Computed values

## barium strontium titanium oxide (Ba3Sr3TiO8) in C2/m
SevenNet-l3i5+D3(BJ) (machine-learned potential) results
remark: doubtful: the cell and its end members may not have kept one structure
energy of mixing from Sr6TiO8 and Ba6TiO8 in the Fm-3m structure: 36.01 meV/atom